DFT results

At the DFT (r2SCAN) level, Cs2AsF5 (100) (I4mm) (film thickness 9.9 Å) shows a mean nearest-neighbour distance of 2.188 Å, a slab thickness between the outermost nuclei of 9.183 Å and a shortest interatomic distance of 1.783 Å.
According to DFT-PBEsol, a neutral Mg-on-Zn antisite (Mg_{Zn}) in Mg5AuZn2 (Fmmm) (32 atoms/cell) has a D(E) averaged from about 0.4 eV below to about 0.4 eV above EF of 0.325 states/eV per atom.
According to HISS, a neutral Pd vacancy (next to 3 In and 9 Pd) in Pd5In (R32) (24-atom cell) has a D(E) averaged from about 0.4 eV below to about 0.4 eV above EF of 0.435 states/eV per atom.
At the hybrid DFT (HSE06) level, a neutral Se-on-As antisite (Se_{As}) in FrAsSe3 (P21) (30-atom supercell, referenced to the pure elements) (remark: doubtful: it includes the strain energy of another functional's geometry) shows a ΔEf of 1.2 eV.
At the WC level, an In-for-Mg substitution (In_{Mg}) in Rb3MgH5 (I4/mcm) (substitution level 1/4) (remark: doubtful: it includes the strain energy of another functional's geometry) shows a substitution energy E_sub of 2.2 eV.
According to vdW-DF-cx, VSnS4 (001) (P21/c) (film thickness 9.3 Å) (remark: doubtful: it includes the strain energy of another functional's geometry) has a specific surface energy of 0.5 J m-2.
According to HISS, the (11-20) surface of Sc3Zr (P-6m2) (6.5 Å film) has a D(E) averaged from about 0.2 eV below to about 0.2 eV above EF of 1.077 states/eV per atom.
According to DFT (r2SCAN), the (101) surface of La2Sb (P4/nmm) (4.1 Å film) has a specific surface energy of 0.9 J m-2.